DFT results

1. Ir3FeSc4 [I4/mmm, no. 139]: DFT (r2SCAN) bulk modulus B 154 GPa
2. RuIrZnGe [F-43m]: DFT (r2SCAN) enthalpy of formation -0.2 eV/atom
3. TaTl2KSe4 [I-42m, no. 121]: hybrid DFT (HSE06) computed minimum vertical gap between the valence and conduction bands 2.89 eV, computed E_g (with SOC) 2.48 eV, computed lowest direct bandgap including spin-orbit interaction 2.65 eV
4. Ga2CuIr4Mn [P4/mmm, no. 123]: DFT (r2SCAN) partial DOS of Mn 3d states at E_F per eV and Mn atom 0.44, partial DOS of Ir 5d states at E_F per eV and Ir atom 0.56, partial DOS of Cu 3d states at E_F per eV and Cu atom 0.31, partial DOS of Ga 4s states at E_F per eV and Ga atom 0.018, partial DOS of Ga 4p states at E_F per eV and Ga atom 0.11
5. AlMnCrV [F-43m, no. 216]: DFT (r2SCAN) DOS at E_F 0.10 per eV per atom
6. Sn2AuMn [P-3m1, no. 164]: DFT (r2SCAN) imaginary part of the dielectric constant due to interband transitions at 0.5 eV 75, imaginary part of the dielectric constant due to interband transitions at 0.75 eV 54, imaginary part of the dielectric constant due to interband transitions at 1 eV 45, imaginary part of the dielectric constant due to interband transitions at 1.25 eV 42, imaginary part of the dielectric constant due to interband transitions at 1.5 eV 43, imaginary part of the dielectric constant due to interband transitions at 2 eV 24
7. Mn5HgCl12 [C2/m, no. 12]: hybrid DFT (HSE06) computed E_g (with SOC) 3.71 eV
8. MnIn2PaO6 [R3]: r2SCAN+U density of states at the Fermi level with spin-orbit coupling 0.37 per eV per atom